Computed values

Calculations on a Cl atom (bonded to Al of the surface) of reacted SiMe3Cl (split into C3H9Si (on O) and Cl (on Al)) on hydroxyl-terminated alpha-Al2O3(0001) with 5.1 terminal and 5.1 bridging OH groups per square nanometer (coverage 0.73 per nm²) with r2SCAN+rVV10 (remark: other products may be lower) yield an adsorbate–surface Cl–Al bond length of 2.13 Å and a height above the topmost non-hydrogen atom of the adsorbate-free surface of 0.4 Å.